Formula & Case & Method & Remark & Result \\
\hline
cluster of 4 Ag atoms on freestanding single-layer MoS2 with one S vacancy per 16 top-layer S sites & putative global minimum, unreacted with the surface & HSE06+D3(BJ)//r2SCAN+rVV10 & the same calculation in r2SCAN+rVV10 missed its lab check & E_bind per atom, free-atom reference (positive = stable) 2.22 eV \\
a 6-atom Rh cluster on α-cristobalite SiO2(101) with 4.9 Si-CH3 per nm² & lowest form found, unreacted with the surface & HSE06+D3(BJ)//r2SCAN+rVV10 & the same calculation in r2SCAN+rVV10 missed its lab check; rests on an intact structure that is metastable against reacting with the surface & E_bind per atom, free-atom reference (positive = stable) 2.55 eV; energy cost of dividing into two surface-bound clusters with 4 and 2 atoms 3.26 eV \\
3-atom Pt cluster on CH3-terminated Si(111), with one CH3 per top-layer Si atom & putative global minimum, unreacted with the surface & rev-vdW-DF2 & the same calculation in r2SCAN+rVV10 missed its lab check; may include a change of the surface itself; rests on an intact structure that is metastable against reacting with the surface; the program warned about an electronic state & E_bind per atom, free-atom reference (positive = stable) 3.25 eV \\